DFT results

We ran PBEsol on r²SCAN+rVV10 geometries on a Pca2_1 HfO2 (111) slab in vacuum (5 cation layers) (c-axis polarization, 3 HCl added to each side of the slab, in-plane cell area 45 Å²) (remark: not checked against measurements; includes the effect of the field from its faces' net charge) and found that its excess energy per surface area (mean of both faces, relative to the crystal and free HCl at 0 K) is 0.035 J/m², its energy relative to the bulk monoclinic (P21/c) phase and free HCl at 0 K is 69.7 meV per cation and its energy change from the bare film (per HCl taken up, negative if favorable) is -1.296 eV.